[r²SCAN] ZnNiC₂N₂ in P4̄m2: theoretical density = 4.03 g/cm³, energy relative to competing phases = 356 meV per atom, crystal binding energy relative to isolated atoms = 4.91 eV atom⁻¹, density of states at the Fermi level = 0.11 per eV per atom
[r2SCAN+U] VAg₃F₆ in C2/m (remark: the magnetic order is undecided): net magnetization = 0.20 μB per atom
[r2SCAN+rVV10] NbPaO₄Cl₂ in P1̄, treated as non-magnetic: computed minimum vertical gap between the valence and conduction bands = 3.01 eV
[r2SCAN+rVV10] behoite (BeO₂H₂): computed minimum vertical gap between the valence and conduction bands = 6.16 eV
[HSE06] NaAcS2 in I41/amd: computed energy band gap = 3.52 eV
[r²SCAN] VRbN₂ in Cmce: formation energy from the elements = -0.93 eV atom⁻¹
[HSE06] Re₂SiAs₂ in P4̄c2: computed energy band gap = 0.88 eV
[r2SCAN+rVV10] SmNaB₄O₈ in P2₁2₁2 (remark: 4f moments left out): net magnetization = 0.00 μB per atom